| crystal | space group | functional | remark | mixing energy relative to BaAg₂O₂ and BaCu₂O₂ in the I41/amd structure [meV/atom] |
|---|---|---|---|---|
| Ba2Cu3AgO4 | C2/m | r2SCAN+rVV10 | doubtful: it includes the strain energy of another functional's geometry | -3.261 |